We ran r2SCAN+rVV10 on the Al_Sn defect (site 1 of 2) in trigonal HfSn₂Pt₂S₁₀ (space group P3m1) (substitution level 1/6) and found that its lattice constant a is 3.603 Å, its lattice constant c is 27.28 Å, its mean distance from the doped site to its 6 nearest neighbours is 2.439 Å and its change in volume per atom is -3.039 %.

We ran r²SCAN on Zr substituting for Sc (next to 4 Ag and 6 Ga) in Sc2AgGa2 (space group C2/m) (1 in 12) and found that its lattice constant a is 10.37 Å, its lattice constant b is 4.237 Å, its lattice constant c is 9.770 Å, its mean distance from the doped site to its 10 nearest neighbours is 2.994 Å and its change in volume per atom is -0.166 %.

We ran r²SCAN on tetragonal ZrTiPd (space group P4/nmm) and found that its lattice constant a is 3.195 Å, its lattice constant c is 10.58 Å, its density is 7.549 g/cm³, its mean distance to the nearest neighbour is 2.788 Å and its shortest distance between two atoms is 2.722 Å.

We ran r²SCAN on Ta2Nb2TiC5 (space group R3m) and found that its lattice constant a is 3.146 Å and its lattice constant c is 38.45 Å.

We ran GGA-PBEsol on tetragonal MnFeCoPd (space group P4mm) and found that its lattice constant a is 2.723 Å and its lattice constant c is 6.506 Å.

When orthorhombic Ag₂Pd₃ (space group Fmmm) is calculated with r²SCAN, the lattice constant a is 3.949 Å, the lattice constant b is 3.953 Å, the lattice constant c is 20.28 Å, the density is 11.22 g/cm³, the mean distance to the nearest neighbour is 2.787 Å and the mean distance from Pd to its 12 nearest neighbours is 2.813 Å.

We ran r²SCAN on B2 NiAl (space group Pm-3m) and found that its lattice constant a is 2.861 Å. As measured, it has a = 2.887 Å (298 K).

We ran r²SCAN on As substituting for Sn (site 3 of 4) in MgLa2Sn9 (space group P4/mmm) (1 in 18) and found that its lattice constant a is 4.719 Å, its lattice constant c is 14.36 Å, its mean distance from the doped site to its 12 nearest neighbours is 3.381 Å and its change in volume per atom is -1.129 %.

When the Cd_Sn defect in orthorhombic Y₅Ga₂Sn (space group Fmmm) (substitution level 1/4) is calculated with r²SCAN, the lattice constant a is 11.02 Å, the lattice constant b is 11.02 Å, the lattice constant c is 14.11 Å, the mean distance from the doped site to its 10 nearest neighbours is 3.303 Å and the change in volume per atom is 0.249 %.

When monoclinic MnFe₂Ni₂ (space group C2/m) is calculated with GGA-PBEsol (remark: doubtful), the lattice constant a is 4.222 Å, the lattice constant b is 2.437 Å, the lattice constant c is 10.13 Å, the density is 9.142 g/cm³, the mean distance to the nearest neighbour is 2.432 Å and the mean distance from Ni to its 12 nearest neighbours is 2.452 Å.

We ran r²SCAN on tetragonal Mg₃La₄Ag (space group P4/mmm) and found that its lattice constant a is 3.952 Å and its lattice constant c is 15.59 Å.

When the Mo_Ti defect in Ti₂ZnN MAX phase (substitution level 1/16) is calculated with r²SCAN, the lattice constant a is 2.997 Å, the lattice constant c is 13.34 Å, the mean distance from the doped site to its 3 nearest neighbours is 2.123 Å and the change in volume per atom is -0.291 %.